1. GeMnYb in Pnma: r²SCAN perceptual lightness L* 74, CIE 1976 a* coordinate 5, b* (CIELAB color) -1, CIE 1976 a,b chroma 5
2. LaRuSi2 in P2_1/m: r²SCAN perceptual lightness L* 73, CIE 1976 a* coordinate 0.00, b* (CIELAB color) 1, CIE 1976 a,b chroma 1
3. Ga2LaMgPt4 in R-3m: r²SCAN perceptual lightness L* 84, CIE 1976 a* coordinate 0.00, b* (CIELAB color) 11, CIE 1976 a,b chroma 11
4. Ca3Pt2Zn4 in C2/m: r²SCAN perceptual lightness L* 81, CIE 1976 a* coordinate -1, b* (CIELAB color) 6, CIE 1976 a,b chroma 6
5. BaGe2NiPt in I-4m2: r²SCAN perceptual lightness L* 71, CIE 1976 a* coordinate 9, b* (CIELAB color) 3, CIE 1976 a,b chroma 9
6. Ag2As2La in I4/mmm: r²SCAN perceptual lightness L* 76, CIE 1976 a* coordinate -2, b* (CIELAB color) 0.00, CIE 1976 a,b chroma 2
7. ReV2 in I4/mmm: r²SCAN perceptual lightness L* 79, CIE 1976 a* coordinate 0.00, b* (CIELAB color) 0.00, CIE 1976 a,b chroma 0.00
8. Ca2In3Y in P4/mmm: r²SCAN perceptual lightness L* 83, CIE 1976 a* coordinate -3, b* (CIELAB color) -1, CIE 1976 a,b chroma 3
9. In3Se in Imm2: r2SCAN+rVV10 perceptual lightness L* 80, CIE 1976 a* coordinate 1, b* (CIELAB color) -4, CIE 1976 a,b chroma 5
10. Y4NSe2S in P2/m: r²SCAN perceptual lightness L* 70, CIE 1976 a* coordinate 4, b* (CIELAB color) 36, CIE 1976 a,b chroma 36
11. Zn3Al in Pmmm: r²SCAN perceptual lightness L* 91, CIE 1976 a* coordinate 7, b* (CIELAB color) -1, CIE 1976 a,b chroma 7
12. Ir2ZrIn in I4/mmm: r²SCAN perceptual lightness L* 76, CIE 1976 a* coordinate 0.00, b* (CIELAB color) -3, CIE 1976 a,b chroma 3
13. Pd4Sb4Sr3 in Pmmm: r2SCAN+rVV10 perceptual lightness L* 68, CIE 1976 a* coordinate 0.00, b* (CIELAB color) -2, CIE 1976 a,b chroma 2
14. hexagonal ε-niobium(III) nitride: r²SCAN perceptual lightness L* 89, CIE 1976 a* coordinate 0.00, b* (CIELAB color) 4, CIE 1976 a,b chroma 4
15. AgPdPtZn in P4mm: r²SCAN perceptual lightness L* 80, CIE 1976 a* coordinate 3, b* (CIELAB color) 1, CIE 1976 a,b chroma 3
16. Ge2LaMgZn2 in P-3m1: r²SCAN perceptual lightness L* 77, CIE 1976 a* coordinate 3, b* (CIELAB color) -3, CIE 1976 a,b chroma 4